Simulation summary

monoclinic HfO2 (P21/c), Nb on Hf's site next to Sc on Hf's site, charge -1, spin 1/2, about C1 symmetry, nucleus: O with 1 Nb at 2.04 Å and 2 Hf at 2.04 to 2.14 Å, 2.04 Å from the atom with the most spin | r²SCAN on HSE06 geometries | ¹⁷O nuclear quadrupole coupling e²Qq/h -1.35 MHz | N↑ − N↓ in the atom's Voronoi cell 0.029 electrons
HfZrO4 (Pc), Au on Hf's site, polar orthorhombic phase, Hf and Zr in alternate (001) planes, charge 0, spin 1/2, about C1 symmetry, nucleus: O with 1 Au at 2.05 Å, 1 Hf at 2.19 Å and 2 Zr at 2.20 to 2.32 Å, 2.56 Å from the atom with the most spin | r²SCAN on HSE06 geometries | ¹⁷O nuclear quadrupole coupling e²Qq/h -6.17 MHz | N↑ − N↓ in the atom's Voronoi cell 0.030 electrons
tetragonal SrTiO3 (I4/mcm), Re on Ti's site, charge +2, spin 1/2, about C1 symmetry, nucleus: O with 1 Re at 1.95 Å, 1 Ti at 2.02 Å and 2 Sr at 2.72 to 2.74 Å, 1.95 Å from the atom with the most spin | r²SCAN on HSE06 geometries (remark: some of the distortion may be the host's own) | ¹⁷O nuclear quadrupole coupling e²Qq/h -2.73 MHz | N↑ − N↓ in the atom's Voronoi cell 0.067 electrons
MgO (Fm-3m), Al on Mg's site next to Ti on Mg's site, charge 0, spin 3/2, about C2v symmetry, nucleus: O with 5 Mg at 2.00 to 2.10 Å and 1 Ti at 2.23 Å, 2.23 Å from the atom with the most spin, mean of 2 alike, the higher in isotropic coupling's size of 2 such | r²SCAN on HSE06 geometries | ¹⁷O nuclear quadrupole coupling e²Qq/h -0.14 MHz | N↑ − N↓ in the atom's Voronoi cell 0.067 electrons
hafnon (hafnium silicate), P substitutional on Si paired with a Ti substitutional on Hf (PSi–TiHf), charge -3, spin 1, about C1 symmetry, nucleus: O with 1 Si at 1.60 Å, 1 Ti at 2.10 Å and 1 Hf at 2.13 Å, 2.1 Å from the atom with the most spin | r²SCAN on HSE06 geometries | ¹⁷O nuclear quadrupole coupling e²Qq/h -2.56 MHz | N↑ − N↓ in the atom's Voronoi cell 0.042 electrons
cubic yttrium oxide (No. 206), N substitutional on O paired with a N substitutional on O (NO–NO), charge +2, spin 1, about C2 symmetry, nucleus: O with 4 Y at 2.18 to 2.37 Å, 3.45 Å from the atom with the most spin, mean of 2 alike | r²SCAN on HSE06 geometries | ¹⁷O nuclear quadrupole coupling e²Qq/h -1.15 MHz | N↑ − N↓ in the atom's Voronoi cell 0.015 electrons
alpha-quartz silica, Hf substitutional on Si paired with a Hf substitutional on Si (HfSi–HfSi), charge -1, spin 1/2, about C1 symmetry, nucleus: O with 1 Si at 1.59 Å and 1 Hf at 1.96 Å, 4.62 Å from the atom with the most spin | r²SCAN on HSE06 geometries | ¹⁷O nuclear quadrupole coupling e²Qq/h -2.64 MHz | N↑ − N↓ in the atom's Voronoi cell 0.022 electrons
monoclinic ZrO2 (P21/c), Al on Zr's site next to Si on Zr's site, charge 0, spin 1/2, about C1 symmetry, nucleus: O with 4 Zr at 2.14 to 2.36 Å, 2.51 Å from the atom with the most spin | r²SCAN on HSE06 geometries (remark: a lower, rearranged state exists) | ¹⁷O nuclear quadrupole coupling e²Qq/h -0.88 MHz | N↑ − N↓ in the atom's Voronoi cell 0.043 electrons